Simulation summary

compound & space group & case & method & remark & isotropic ²⁹Si hyperfine coupling a [MHz] & axial ²⁹Si hyperfine coupling b (A∥ = a + 2b) [MHz] \\
\hline
α-quartz SiO2 & - & B dopant on a Si site, charge +1, spin 1, about C2 symmetry, nucleus: Si with 4 O at 1.60 to 1.66 Å, 3.55 Å from the atom with the most spin, mean of 2 alike & HSE06 & a lower, rearranged state exists; HSE06, which gave the structure, may spread the hole too far; the isotropic part lacks core polarization & 1.79 & -0.76 \\
Si-I & - & divacancy (V2), charge +1, spin 1/2, about C2h symmetry, nucleus: Si with 4 Si at 2.35 to 2.37 Å, 5.91 Å from the atom with the most spin, mean of 4 alike & HSE06 & the ground state is unsure; not the lowest state that a search found; the isotropic part lacks core polarization & -7.85 & -1.29 \\
4H-SiC & P6_3mc & Si-site vacancy, 4H polytype, charge -3, spin 1/2, on the quasi-cubic site of Si, about Cs symmetry, nucleus: Si with 4 C at 1.83 to 1.91 Å, 1.83 Å from the atom with the most spin, mean of 2 alike & r2SCAN on HSE06 geometries & the isotropic part lacks core polarization & 30.9 & 0.62 \\
beta-Si3N4 & P6_3/m & Cr dopant on a Si site, charge 0, spin 1, about Cs symmetry, nucleus: Si with 4 N at 1.73 to 1.74 Å, 3.12 Å from the atom with the most spin, mean of 2 alike & r2SCAN on HSE06 geometries & the isotropic part lacks core polarization & -10.7 & -1.04 \\